DFT results

When neutral antisite gallium on the indium sublattice (site 1 of 3) in In3Ga2P4Sb (No. 1) (40-atom supercell, referenced to the pure elements) is calculated with mBEEF (remark: doubtful: it includes the strain energy of another functional's geometry), the defect formation energy is -0.15 eV.